Computed values

Ca2Ag [P-62m] / r2SCAN / average partial charge on calcium by Bader partitioning: 1.23 e / average partial charge on silver by Bader partitioning: -2.47 e
Al4AgLa2Ge3 [P-4m2] / r2SCAN / average partial charge on lanthanum by Bader partitioning: 1.36 e / average partial charge on silver by Bader partitioning: -1.24 e / average partial charge on aluminum by Bader partitioning: 1.10 e / average partial charge on germanium by Bader partitioning: -1.96 e